Computed values

formula, space group, system, method, remark, result
Y6N5F, "C2/m, no. 12", -, rMS-RPBEl, -, D(E) averaged from about 0.4 eV below to about 0.4 eV above E_F 0.204 states/eV per atom
NiAgF4, C2/m, on the lattice of PdAgF4, r2SCAN, -, net magnetization 0.17 μB/atom
HfCoGe, "Pnma, no. 62", +1.2% biaxial strain in the (001) plane, r2SCAN, "doubtful: the average over energy may be far from the value at the Fermi level itself, and can even change the other way", D(E) averaged from about 0.4 eV below to about 0.4 eV above E_F 0.658 states/eV per atom
Ca4Ni4Al, "C2/m, no. 12", +1.5% biaxial strain in the (010) plane, r2SCAN, -, strain energy 2.995 meV per atom; half-trace of the in-plane stress tensor (compression negative) 1.488 GPa
NbRu4Al3, "Cmmm, no. 65", -, SG4, doubtful, D(E) averaged from about 0.4 eV below to about 0.4 eV above E_F 0.557 states/eV per atom
C22H18O2, "P-1, no. 2", at 1 GPa, rVV10, -, calculated energy gap 1.91 eV
InPF6, R-3, -, RPA@r²SCAN, -, heat of formation -2.52 eV per atom
Ag8Ni, "I4/mmm, no. 139", -, HSE06, -, bulk modulus K 96 GPa
FeSi4O4, "Cmmm, no. 65", -, r²SCAN+rVV10, -, heat of formation -1.13 eV per atom
Nb3Au2, "I4/mmm, no. 139", -, PBEsol, -, D(E) averaged from about 0.2 eV below to about 0.2 eV above E_F 0.670 states/eV per atom
C6H8N3S5Re, "P-1, no. 2", -, rVV10, without LO-TO splitting, maximum zone-center phonon frequency (no LO-TO splitting) 3409 cm^-1
In2Te, Cmcm, at 2 GPa, r2SCAN, -, calculated energy gap 0.00 eV
TiVO4, Pmc21, -, r²SCAN+rVV10, -, heat of formation -2.96 eV per atom
PbZn7O8, "P3m1, no. 156", -, LDA, -, electron effective mass m* 0.63 m₀
VCu3, "Pm-3m, no. 221", -, SOGGA, -, D(E) averaged from about 0.2 eV below to about 0.2 eV above E_F 0.685 states/eV per atom; ⟨v_F⟩ 3.340 10⁵ m/s; degree of spin polarisation around E_F -14.76 %; C11 193.1 GPa; C12 139.6 GPa; C44 85.88 GPa
Ti2Sn, "P63/mmc, no. 194", -, HSE06, -, bulk modulus K 129 GPa